compound	symmetry	case	method	remark	result
VZr₄C₅	R3̄m, #166	biaxially strained by +1.5% in the (0001) plane, cell otherwise fixed	PBEsol	-	mean nearest-neighbour distance 2.294 Å; shortest center-to-vertex distance in the V coordination polyhedron 2.202 Å; longest V–neighbour distance in the first coordination sphere 2.202 Å
Al₆Ni₂Co	P3̄m1, #164	in the CoNi₂Si₆ lattice	PBE	-	mean nearest-neighbour distance 2.331 Å; average distance from the Al site to its first coordination shell 2.456 Å
KTaF6	P42/mcm	on the lattice of KBiF6	PBEsol	-	mean nearest-neighbour distance 2.013 Å; average distance from the Ta site to its 6 nearest neighbors 1.916 Å
SnSi5C6	P3m1	+4.5% uniaxial strain along [0001], other dimensions held	PBEsol	-	mean nearest-neighbour distance 1.943 Å; shortest center-to-vertex distance in the Si coordination polyhedron 1.897 Å; longest Si–neighbour distance in the first coordination sphere 1.959 Å
MoHfN₂	P6̄m2, #187	[112̄0], [0001] shear strain component = +2.25%	PBEsol	-	mean nearest-neighbour distance 2.171 Å; shortest center-to-vertex distance in the Hf coordination polyhedron 2.266 Å; longest Hf–neighbour distance in the first coordination sphere 2.319 Å
moschelite (HgI)	I4/mmm	+1.5% uniaxial strain along [100], other dimensions held	r²SCAN+D3(BJ)	-	mean nearest-neighbour distance 2.694 Å; shortest center-to-vertex distance in the Hg coordination polyhedron 2.627 Å; longest Hg–neighbour distance in the first coordination sphere 2.762 Å
BN	P-6m2	+1.6% biaxial strain in the (0001) plane, other dimensions held	rev-vdW-DF2	-	mean nearest-neighbour distance 1.473 Å; shortest center-to-vertex distance in the N coordination polyhedron 1.473 Å; longest N–neighbour distance in the first coordination sphere 1.473 Å
FeKF₃	P4/mmm, #123	[001], [110] shear strain component = +4.5%	PBEsol	-	mean nearest-neighbour distance 2.207 Å; shortest center-to-vertex distance in the K coordination polyhedron 2.856 Å; longest K–neighbour distance in the first coordination sphere 2.949 Å
ε-TaN	P6̄2m, #189	biaxially strained by +3% in the (0001) plane, cell otherwise fixed	PBEsol	-	mean nearest-neighbour distance 2.119 Å; shortest center-to-vertex distance in the N coordination polyhedron 2.080 Å; longest N–neighbour distance in the first coordination sphere 2.196 Å
Hg4SeTe3	P-43m	-3.6% uniaxial strain along [111], other dimensions held	PBE	-	mean nearest-neighbour distance 2.757 Å; shortest center-to-vertex distance in the Se coordination polyhedron 2.704 Å
SrRuO3	I4/mcm	+2.4% uniaxial strain along [110], other dimensions held	LDA	-	mean nearest-neighbour distance 2.072 Å; shortest center-to-vertex distance in the O coordination polyhedron 1.946 Å; longest O–neighbour distance in the first coordination sphere 2.007 Å
GeIn₃SbS₇	P3m1, #156	in the GeBi₃SbS₇ lattice	rVV10	-	mean nearest-neighbour distance 2.702 Å; average distance from the In site to its 6 nearest neighbors 2.778 Å
Y3AlN4	R-3m	on the lattice of Sc3AlN4	PBEsol	-	mean nearest-neighbour distance 2.164 Å; average distance from the Y site to its 6 nearest neighbors 2.238 Å
dolomite-type BaB₂SnO₆	-	in the SrB₂SnO₆ lattice	r2SCAN	-	mean nearest-neighbour distance 1.555 Å; average distance from the Ba site to its 6 nearest neighbors 2.620 Å
Zn₂LiO₃	C2/c, #15	ε = -2.4% along [010], all other strain components zero	r2SCAN	-	mean nearest-neighbour distance 2.035 Å; shortest center-to-vertex distance in the Li coordination polyhedron 2.079 Å; longest Li–neighbour distance in the first coordination sphere 2.120 Å
rutile TiO2	P42/mnm	+2% uniaxial strain along [100], other dimensions held	PBEsol	-	mean nearest-neighbour distance 1.949 Å; shortest center-to-vertex distance in the Ti coordination polyhedron 1.949 Å; longest Ti–neighbour distance in the first coordination sphere 2.003 Å
LuNbO4	I41/amd	on the lattice of DyNbO4	PBEsol	-	mean nearest-neighbour distance 1.918 Å; average distance from the Lu site to its 8 nearest neighbors 2.393 Å
WSSe	-	2D form, ε_biax = +1.2% in plane	PBEsol	-	mean nearest-neighbour distance 2.451 Å; vertical height h between the lowest and highest atoms 3.215 Å; shortest center-to-vertex distance in the Se coordination polyhedron 2.527 Å; longest Se–neighbour distance in the first coordination sphere 2.527 Å
CdGeCl₆	-	2D form	PBE	-	mean nearest-neighbour distance 2.378 Å; vertical height h between the lowest and highest atoms 2.756 Å; unit-cell edge length a 6.467 Å; average distance from the Ge site to its 6 nearest neighbors 2.339 Å
Pd₃Ta	Pm3̄m, #221	in the TaRh₃ lattice	PBEsol	-	mean nearest-neighbour distance 2.720 Å; average distance from the Pd site to its 12 nearest neighbors 2.720 Å
VWB₂	Pmm2, #25	in the WVC₂ lattice	PBE	-	mean nearest-neighbour distance 2.136 Å; average distance from the B site to its 6 nearest neighbors 2.169 Å
ordered Ti₀.₅Zr₀.₅N	P6̄m2, #187	biaxially strained by +3% in the (101̄0) plane, cell otherwise fixed	LDA	-	mean nearest-neighbour distance 2.178 Å; shortest center-to-vertex distance in the Ti coordination polyhedron 2.154 Å; longest Ti–neighbour distance in the first coordination sphere 2.202 Å
Zr10AlGaPb6	P-31m	on the lattice of Zr10AlGaSn6	r2SCAN	-	mean nearest-neighbour distance 2.864 Å; average distance from the Pb site to its 9 nearest neighbors 3.062 Å
Ge5SiN8	Pm	+2.4% shear strain between [010] and [001]	PBE	-	mean nearest-neighbour distance 1.818 Å; shortest center-to-vertex distance in the Si coordination polyhedron 1.748 Å; longest Si–neighbour distance in the first coordination sphere 1.797 Å
Zr3HfO8	P-4m2	+2% biaxial strain in the (001) plane, other dimensions held	PBEsol	-	mean nearest-neighbour distance 2.088 Å; shortest center-to-vertex distance in the Zr coordination polyhedron 2.091 Å; longest Zr–neighbour distance in the first coordination sphere 2.091 Å
SnSe2	Fd-3m	on the lattice of SnS2	PBE	-	mean nearest-neighbour distance 2.695 Å; average distance from the Se site to its 3 nearest neighbors 2.695 Å
Ge2Se3S	-	sheet, on the lattice of Sn2Se3S	PBE	-	mean nearest-neighbour distance 2.603 Å; vertical height h between the lowest and highest atoms 2.926 Å; average distance from the Ge site to its 6 nearest neighbors 2.623 Å
ordered Ta₀.₅Nb₁.₅CN	I4/mmm, #139	biaxially strained by -1.5% in the (001) plane, cell otherwise fixed	r2SCAN	-	mean nearest-neighbour distance 2.186 Å; shortest center-to-vertex distance in the Nb coordination polyhedron 2.186 Å; longest Nb–neighbour distance in the first coordination sphere 2.249 Å
TiNiLa₂O₆	P4/mmm, #123	in the La₂NiAlO₆ lattice	PBEsol	-	mean nearest-neighbour distance 2.022 Å; average distance from the Ti site to its 6 nearest neighbors 1.890 Å
InGaAsBi	R3m, #160	in the InGaAsSb lattice	PBEsol	-	mean nearest-neighbour distance 2.532 Å; average distance from the Bi site to its 4 nearest neighbors 2.709 Å
CrBe₁₂	I4/mmm, #139	in the Be₁₂Ta lattice	PBEsol	-	mean nearest-neighbour distance 2.173 Å; average distance from the Cr site to its 20 nearest neighbors 2.656 Å
A15 AlNb₃	-	ε = +1% along [110], all other strain components zero	PBE	doubtful: the cells may differ in a second way, such as a distortion that only some of them made, so their differences needn't come from the stated change	mean nearest-neighbour distance 2.671 Å; shortest center-to-vertex distance in the Nb coordination polyhedron 2.596 Å; longest Nb–neighbour distance in the first coordination sphere 3.249 Å